DFT results

Calculations on the reaction [C6H5N]H* + HfCp2Me2 → [C6H5N]Hf(C5H5)2Me* + CH4 (HfCp2Me2 = bis(cyclopentadienyl)dimethylhafnium) at a full inhibitor layer of aniline (bound by aniline + OH* → C6H6N* + H2O; 4.2 per nm²), less one molecule per cell, on amorphous HfO₂ with 6.7 OH/nm² (simulation cell cross-section 1.19 nm²) with rev-vdW-DF2//r²SCAN+rVV10 (remark: not checked against measurements; one patch of a glass that a learned potential made) yield a transition-state energy (relative to the separated reactants) of 1.16 eV, an activation barrier (from the adsorbed state) of 1.83 eV, a reaction energy (from the separated reactants to the adsorbed products) of 0.25 eV and a reaction energy (from the separated reactants to the separated products) of -0.52 eV.
With rev-vdW-DF2, we obtain for CH₂C(CH)C(CH₂)CH₂ on Ru/Si-terminated RuSi(110) (CsCl prototype) a net Bader charge on the adsorbate of -1.59 e, a work function change on adsorption (one adsorbate per 0.97 nm²) of -0.91 eV and a highest harmonic wavenumber of the adsorbate of 3097 cm-1.